First-principles data

tetragonal NbMoRu6 (P4/mmm), +3% biaxial (001) strain at constant perpendicular cell length; GGA-PBE; near-Fermi-level density of states (DOS, window half-width ≈ 0.2 eV) 1.173 states/eV per atom; strain-induced change in total energy 44.81 meV per atom; mean in-plane stress (negative in compression) 15.94 GPa
orthorhombic SnO (Pmn2_1), -1% uniaxial strain parallel to [001]; LDA (VWN); calculated energy gap 1.27 eV; vs expt.: unstrained SnO (P4/nmm): band gap = 0.7 eV